Simulation summary

Task: estimate the rev-vdW-DF2 result for Cu(111)-adsorbed Si(CH₃)(OC(CF₃)(CHC(CF₃)(O))).
Answer: closest Si(ads)–Cu(surf) contact 2.28 Å, closest C(ads)–Cu(surf) contact 2.07 Å, closest O(ads)–Cu(surf) contact 2.12 Å, C–Si bond length in the adsorbate 1.87 Å, Si–O bond length in the adsorbate 1.66 Å and d_max(O-C) within the adsorbate 1.42 Å